Calculations on trigonal RaBPO5 (P3_221) with r2SCAN+SOC yield a SOC-induced valence-band spin splitting of 1 meV and a spin splitting of the conduction band of 0.00 meV.
Calculations on monoclinic Rb3KAg2Sb2 (rubidium potassium silver antimonide) (Pm) with r2SCAN+SOC yield a SOC-induced valence-band spin splitting of 0.00 meV, a spin splitting of the conduction band of 0.00 meV and a conduction-band spin-splitting coefficient α of 0.07 eV Å.
Calculations on rhombohedral CaBi2O4 (calcium bismuth oxide) (R3m) with r2SCAN+SOC yield a SOC-induced valence-band spin splitting of 10 meV, a spin splitting of the conduction band of 19 meV and a conduction-band spin-splitting coefficient α of 0.38 eV Å.
With r2SCAN+SOC, we obtain for rhombohedral La2CBr2 (R-3m) a SOC-induced valence-band spin splitting of 0.00 meV, an α (VB spin splitting) of 0.00 eV Å, a spin splitting of the conduction band of 0.00 meV and a conduction-band spin-splitting coefficient α of 0.00 eV Å.
Calculations on ZnTi(BO3)2 (P21/c) with r2SCAN+SOC yield a SOC-induced valence-band spin splitting of 0.00 meV, an α (VB spin splitting) of 0.00 eV Å, a spin splitting of the conduction band of 0.00 meV and a conduction-band spin-splitting coefficient α of 0.00 eV Å.
Calculations on Ba2CaF6 (Immm) with r2SCAN+SOC yield a SOC-induced valence-band spin splitting of 0.00 meV, an α (VB spin splitting) of 0.00 eV Å, a spin splitting of the conduction band of 0.00 meV and a conduction-band spin-splitting coefficient α of 0.00 eV Å.
Calculations on rhombohedral FrRbI2 (francium rubidium iodide) (R-3m) with r2SCAN+SOC yield a SOC-induced valence-band spin splitting of 0.00 meV, an α (VB spin splitting) of 0.00 eV Å, a spin splitting of the conduction band of 0.00 meV and a conduction-band spin-splitting coefficient α of 0.00 eV Å.
Calculations on monoclinic Na3In(PO4)2 (C2/m) with r2SCAN+SOC yield a SOC-induced valence-band spin splitting of 0.00 meV, an α (VB spin splitting) of 0.00 eV Å, a spin splitting of the conduction band of 0.00 meV and a conduction-band spin-splitting coefficient α of 0.00 eV Å.
Calculations on YAt2Br (C2/m) with r2SCAN+SOC yield a SOC-induced valence-band spin splitting of 0.00 meV, an α (VB spin splitting) of 0.00 eV Å, a spin splitting of the conduction band of 0.00 meV and a conduction-band spin-splitting coefficient α of 0.00 eV Å.
Calculations on RbNaCu2F8 (I-4) with r2SCAN+SOC yield a SOC-induced valence-band spin splitting of 0.00 meV and a spin splitting of the conduction band of 1 meV.
Calculations on Sr2CdUO6 (P21/c) with r2SCAN+SOC yield a SOC-induced valence-band spin splitting of 0.00 meV, an α (VB spin splitting) of 0.00 eV Å, a spin splitting of the conduction band of 0.00 meV and a conduction-band spin-splitting coefficient α of 0.00 eV Å.
With r2SCAN+SOC, we obtain for rhombohedral Rb3Tl3CdF8 (rubidium thallium cadmium fluoride) (R-3m) a SOC-induced valence-band spin splitting of 0.00 meV, an α (VB spin splitting) of 0.00 eV Å, a spin splitting of the conduction band of 0.00 meV and a conduction-band spin-splitting coefficient α of 0.00 eV Å.
Calculations on monoclinic RbKAgP (rubidium potassium silver phosphide) (P2_1/m) with r2SCAN+SOC yield a SOC-induced valence-band spin splitting of 0.00 meV, an α (VB spin splitting) of 0.00 eV Å, a spin splitting of the conduction band of 0.00 meV and a conduction-band spin-splitting coefficient α of 0.00 eV Å.
Calculations on Sn3(P2O7)2 (P-1) with r2SCAN+SOC yield a SOC-induced valence-band spin splitting of 0.00 meV, an α (VB spin splitting) of 0.00 eV Å, a spin splitting of the conduction band of 0.00 meV and a conduction-band spin-splitting coefficient α of 0.00 eV Å.
Calculations on PaO2F (P3m1) with r2SCAN+SOC yield a SOC-induced valence-band spin splitting of 140 meV, an α (VB spin splitting) of 0.48 eV Å and a spin splitting of the conduction band of 210 meV.
With r2SCAN+SOC, we obtain for monoclinic Bi3SbS6 (P2_1/m) a SOC-induced valence-band spin splitting of 0.00 meV, an α (VB spin splitting) of 0.00 eV Å, a spin splitting of the conduction band of 0.00 meV and a conduction-band spin-splitting coefficient α of 0.00 eV Å.
Calculations on tetragonal PtS (platinum sulfide) (P4_2/mmc) with r2SCAN+SOC yield a SOC-induced valence-band spin splitting of 0.00 meV, an α (VB spin splitting) of 0.00 eV Å, a spin splitting of the conduction band of 0.00 meV and a conduction-band spin-splitting coefficient α of 0.00 eV Å.
Calculations on orthorhombic C8H6CdCl2N4 (Cmcm) with r2SCAN+SOC yield a SOC-induced valence-band spin splitting of 0.00 meV, an α (VB spin splitting) of 0.00 eV Å, a spin splitting of the conduction band of 0.00 meV and a conduction-band spin-splitting coefficient α of 0.00 eV Å.
Calculations on triclinic C30H38O6 (P-1) with r2SCAN+SOC yield a SOC-induced valence-band spin splitting of 0.00 meV, an α (VB spin splitting) of 0.00 eV Å, a spin splitting of the conduction band of 0.00 meV and a conduction-band spin-splitting coefficient α of 0.00 eV Å.
Calculations on monoclinic K2TlAs (potassium thallium arsenide) (P2_1/m) with r2SCAN+SOC yield a SOC-induced valence-band spin splitting of 0.00 meV, an α (VB spin splitting) of 0.00 eV Å, a spin splitting of the conduction band of 0.00 meV and a conduction-band spin-splitting coefficient α of 0.00 eV Å.
Calculations on monoclinic NaLi2Rh3O6 (sodium lithium rhodium oxide) (C2/m) with r2SCAN+SOC yield a SOC-induced valence-band spin splitting of 0.00 meV, an α (VB spin splitting) of 0.00 eV Å, a spin splitting of the conduction band of 0.00 meV and a conduction-band spin-splitting coefficient α of 0.00 eV Å.
With r2SCAN+SOC, we obtain for monoclinic WO2(TeO3) (Cc) a SOC-induced valence-band spin splitting of 0.00 meV, a spin splitting of the conduction band of 34 meV and a conduction-band spin-splitting coefficient α of 0.23 eV Å.
Calculations on tetragonal Ac2Ti2O5S2 (I4/mmm) with r2SCAN+SOC yield a SOC-induced valence-band spin splitting of 0.00 meV, an α (VB spin splitting) of 0.00 eV Å, a spin splitting of the conduction band of 0.00 meV and a conduction-band spin-splitting coefficient α of 0.00 eV Å.
With r2SCAN+SOC, we obtain for monoclinic LaAgSnTe3 (lanthanum silver tin telluride) (P2_1/m) a SOC-induced valence-band spin splitting of 0.00 meV, an α (VB spin splitting) of 0.00 eV Å, a spin splitting of the conduction band of 0.00 meV and a conduction-band spin-splitting coefficient α of 0.00 eV Å.
Calculations on hexagonal K2Te2 (potassium telluride) (P-62m) with r2SCAN+SOC yield a SOC-induced valence-band spin splitting of 0.00 meV and a spin splitting of the conduction band of 0.00 meV.
Calculations on CdBeBr4 (P-42c) with r2SCAN+SOC yield a SOC-induced valence-band spin splitting of 0.00 meV, an α (VB spin splitting) of 0.06 eV Å and a spin splitting of the conduction band of 0.00 meV.
Calculations on triclinic C15H17IO3 (P-1) with r2SCAN+SOC yield a SOC-induced valence-band spin splitting of 0.00 meV, an α (VB spin splitting) of 0.00 eV Å, a spin splitting of the conduction band of 0.00 meV and a conduction-band spin-splitting coefficient α of 0.00 eV Å.
Calculations on Ca3N2 (P-3m1) with r2SCAN+SOC yield a SOC-induced valence-band spin splitting of 0.00 meV, an α (VB spin splitting) of 0.00 eV Å, a spin splitting of the conduction band of 0.00 meV and a conduction-band spin-splitting coefficient α of 0.00 eV Å.
With r2SCAN+SOC, we obtain for orthorhombic Fr4HBr3 (Cmmm) a SOC-induced valence-band spin splitting of 0.00 meV, an α (VB spin splitting) of 0.00 eV Å, a spin splitting of the conduction band of 0.00 meV and a conduction-band spin-splitting coefficient α of 0.00 eV Å.
Calculations on orthorhombic Cs2BeTe2 (cesium beryllium telluride) (Ibam) with r2SCAN+SOC yield a SOC-induced valence-band spin splitting of 0.00 meV, an α (VB spin splitting) of 0.00 eV Å, a spin splitting of the conduction band of 0.00 meV and a conduction-band spin-splitting coefficient α of 0.00 eV Å.
Calculations on elpasolite Cs2LiLuCl6 with r2SCAN+SOC yield a SOC-induced valence-band spin splitting of 0.00 meV, an α (VB spin splitting) of 0.00 eV Å, a Δ_SO (conduction band) of 0.18 eV, a spin splitting of the conduction band of 0.00 meV and a conduction-band spin-splitting coefficient α of 0.00 eV Å.
Calculations on orthorhombic RbNa2AuO2 (rubidium sodium gold oxide) (Pnnm) with r2SCAN+SOC yield a SOC-induced valence-band spin splitting of 0.00 meV, an α (VB spin splitting) of 0.00 eV Å, a spin splitting of the conduction band of 0.00 meV and a conduction-band spin-splitting coefficient α of 0.00 eV Å.